Calculated properties

Task: estimate the GGA-PBEsol result for the InSTe(110) surface (#63) (11.3 Å film).
Answer: surface formation energy 0.49 J/m^2

Task: estimate the HSE06 hybrid DFT result for neutral B at an interstitial site in In8NiSc2 (#123) (33-atom cell).
Answer: D(E) averaged from about 0.4 eV below to about 0.4 eV above EF 0.326 states/eV per atom